DFT results

Au2Ag3 (space group C2/m), neutral B interstitial, 30-atom cell
functional: r2SCAN+SOC
density of electronic states g(E) within roughly 0.4 eV on either side of the Fermi level: 0.276 states/eV per atom

BaCaGa (space group P4/nmm), (101) surface, 12.9 Å film
functional: DFT-PBEsol
density of electronic states g(E) within roughly 0.2 eV on either side of the Fermi level: 1.592 states/eV per atom

LuH₂O₂Cl (space group Pnma), P_O center (site 1 of 2), 1 in every 16 substituted
functional: DD-RSH-CAM
calculated energy gap between occupied and unoccupied states: 2.992 eV
total magnetic moment per cell: 1 Bohr magnetons

InAl₃P₂As₂ (space group P4̄m2), Si_Al center (next to 2 As and 2 P), 1 in every 12 substituted
functional: DFT-HSE06
remark: doubtful: differences from other cells or methods may come from unequal k-meshes, smearings or other settings
calculated maximum bandgap in the neighbourhood of the Fermi energy: 1.539 eV

Fe (space group Fm-3m), (111) surface, 11.8 Å film
functional: DFT (LDA)
remark: doubtful: it includes the strain energy of another functional's geometry
E_surf: 3.52 J m⁻²
lab value: Fe (phase not stated): mean surface energy = 1.95 J/m² (crystal-vapor)

GaO (gallium monoxide) (space group Immm), (010) surface, 4.0 Å slab
functional: DFT-r2SCAN
conduction band minimum below the vacuum level: 2.75 eV

(101̄0)-oriented Zr₆CN₂ surface (space group P3̄1m), 19.6 Å slab
functional: DFT-HSE06
density of electronic states g(E) within roughly 0.2 eV on either side of the Fermi level: 0.673 states/eV per atom

Si₃C (space group P6̄m2), N_C center, 1 in every 8 substituted
functional: GFN1-xTB (tight binding)
density of electronic states g(E) within roughly 0.4 eV on either side of the Fermi level: 0.259 states/eV per atom

Cu₆BiAsS₈ (space group F4̄3m)
functional: DFT-PBEsol
density of electronic states g(E) within roughly 0.4 eV on either side of the Fermi level: 0.502 states/eV per atom
mixing energy relative to Cu₃AsS₄ and Cu₃BiS₄ in the P4̄3m structure: 12.15 meV per atom

(101̄0)-oriented 2H delafossite silver aluminum oxide surface, 5.0 Å slab
functional: SG4
ionization energy: 4.95 eV

(112̄0)-oriented MoCo₃Si₅ surface (space group P3m1), 7.5 Å slab
functional: MGGAC
remark: doubtful: the k-mesh, or the interpolation on it, may be too coarse
WF: 4.98 eV

Tl2Fe3S4 (space group C2/m), neutral Fe-on-Tl antisite, 36-atom cell, from the pure elements
functional: DFT-PBEsol
remark: doubtful: the cells may be in different spin or electronic states, so their differences needn't come from the stated change
defect formation enthalpy ΔHf: 2.06 eV

Sr₂Rh₄Sn₃Bi (space group P4̄m2), V_Sr[0] center, 30-atom host supercell, chemical potentials taken from the elemental phases
functional: optB88-vdW
remark: doubtful: it includes the strain energy of another functional's geometry
defect formation enthalpy ΔHf: 3.35 eV

(110)-oriented Si₂CGe surface (space group Fmm2), 8.1 Å slab
functional: DFT-PBEsol
conduction band minimum below the vacuum level: 4.51 eV

(110)-oriented TiRhAs surface (space group F4̄3m), 10.3 Å slab
functional: DFT-HSE06
ionization energy: 4.34 eV

(112̄0)-oriented Sc₄Pt₂AgZn surface (space group R3̄m), 11.6 Å slab
functional: DFT-r2SCAN
density of electronic states g(E) within roughly 0.2 eV on either side of the Fermi level: 0.661 states/eV per atom

TaRh₄Al₅ (space group P4/mmm)
functional: DFT-r2SCAN
enthalpy of formation: -0.99 eV atom⁻¹

Rb₂PdI₆ (rubidium hexaiodopalladate) (space group I4/m), (101) surface, 12.7 Å slab
functional: LAK
ionization energy: 5.78 eV

Nb₄Ru (space group P1̄), V_Nb[0] center (next to 12 Nb and 2 Ru), supercell size: 35 atoms, chemical potential limit: Ru-rich
functional: PET-OMAD-S (machine-learned potential)
defect formation enthalpy ΔHf: 2.67 eV

(101̄0)-oriented ordered Ba₀.₅Ca₀.₅F surface (space group R3̄m), 6.3 Å slab
functional: DFT-r2SCAN
E_surf: 0.57 J m⁻²

stannite copper cobalt tin selenide
functional: DFT-r2SCAN
unit cell dimension a: 5.661 Å
lattice parameter c: 11.28 Å
lab value: a = 5.671 Å (tetragonal)

Ca₂RhIn₃ (space group P6₃/mmc)
functional: DFT-PBEsol
density of electronic states g(E) within roughly 0.4 eV on either side of the Fermi level: 0.511 states/eV per atom
GH: 37.26 GPa
E_VRH: 94.27 GPa
C11: 103.6 GPa
C12: 43.01 GPa
C13: 44.28 GPa

SrZnOTe (space group P63mc), neutral Zn-on-Sr antisite, 32-atom cell
functional: DFT-r2SCAN
average outward displacement of the defect's nearest neighbors: -0.403 Å
largest displacement of a host atom: 0.408 Å

ScPd₄As₂ (space group P4₂/mnm), P_As center, 1 in every 8 substituted
functional: DFT-PBEsol
density of electronic states g(E) within roughly 0.4 eV on either side of the Fermi level: 0.569 states/eV per atom